DFT results

crystal; symmetry; case; method; remark; result
EuCO3; R3m; on the lattice of BaCO3; PBE; -; magnetization M 1.40 μB/atom
Au2SnPSb; Amm2; -; PBE; doubtful: it includes the strain energy of another functional's geometry; formation energy 0.10 eV/atom